Calculated properties

ωB97M-V/SMD//B3LYP-D4 with no outer waters gives [Mn(HO₂)₂(H₂O₂)(OH)(H₂O)₂] in water (octahedral, quintet, ligand bound by 2 O and 1 OH, protonated at O ×3 and coordinated O; ligand, in any protonation state: peroxide) an unpaired spin population on the Mn atom of 3.90.
transition-state theory on r2SCAN+rVV10 gives the reaction NH2* + Hhfac → hfac* + NH3 (Hhfac = hexafluoroacetylacetone (enol)) on a-Si₃N₄ slab terminated by NH₂ (4.3 nm⁻²) and NH (4.3 nm⁻²) (1.16 nm² surface unit cell, gas-phase pressure of 10 Pa) (remark: this method missed its lab check on sticking probabilities; a lower path may exist; its edge-sharing tetrahedra may be unusually reactive; one patch of a glass that a learned potential made; the slab has a lower form) a lg(r_net / s⁻¹) per site, competing pathways excluded, T = 150 °C of -1.6, a lg(r_net / s⁻¹) per site, competing pathways excluded, T = 250 °C of -1.6, a lg(r_net / s⁻¹) per site, competing pathways excluded, T = 350 °C of -1.5 and a lg(r_net / s⁻¹) per site, competing pathways excluded, T = 450 °C of -1.5.
DFT-r2SCAN gives S substituting for Ti at the (131) twin boundary in C54 TiSi2 (substituting for Ti 0.7 Å from the boundary plane, one solute atom per 0.73 nm², with a the shortest axis and c the longest) (remark: not checked against measurements; the solute relaxes over 1 Å off that site) an energy change on moving the solute from a substitutional site in bulk TiSi₂ to the segregation site of -0.79 eV.
DD-PBE0 gives an intact O₂ molecule in the interstitial space of amorphous In–Ga–Zn oxide (In/Ga/Zn = 2/1/2) (sites beside voids, averaged) (remark: a learned potential made the glass; not checked against measurements, and a related check on crystals missed) an effective two-electron correlation energy (U_eff) of 0.31 eV.
ωB97M-V//ωB97X-D3(BJ) gives the gas-phase dissociation Zn(allyl)Cl⁻ → Zn(allyl) + Cl⁻ (remark: not checked against measurements) a ΔE_diss(0 K) of 1.46 eV.
r2SCAN with spin–orbit coupling + Boltzmann transport gives Pt7Cu (space group Fm-3m) (remark: the same calculation in r2SCAN missed its lab check) a phonon-limited electron mean free path at 295 K, calculated as ρλ divided by the phonon-limited resistivity of 4.37 nm and a current-weighted electron MFP at 295 K of 5.41 nm.
DFT-HSE06 gives a Ti interstitial defect in ZnTe (remark: a lower state may be missing; this method missed its lab check on levels) a full width at half maximum of the emission band at 300 K for electron capture at charge +2 of 0.21 eV.
r2SCAN+rVV10 predicts that initially bare GaAs(110), after adsorbing 8.9 HF per nm² (1.35 nm² cell) has a mean atoms-in-molecules (AIM) charge by Bader partitioning for added H with F coordination number 1 of 0.76 e and a mean length of the H-F bonds formed by added H with F coordination number 1 of 0.955 Å.